Simulation summary

We ran r2SCAN on Hf₂Si₅C₇ in R3m, #160 and found that its directional harmonic mean hole mass ⟨1/m_h*⟩⁻¹ is 0.805 mₑ. We ran rev-vdW-DF2 on La2GeBr2 in P-3m1 (remark: doubtful) and found that its directional harmonic mean hole mass ⟨1/m_h*⟩⁻¹ is 0.890 mₑ. We ran PBEsol on Cs4RbAuO2Te in P4/mmm and found that its volume is 37 Å³/atom. We ran r2SCAN on Y₂TaCo₂ in Immm, #71 (-3% biaxial strain in the (001) plane) and found that its volume is 19 Å³/atom.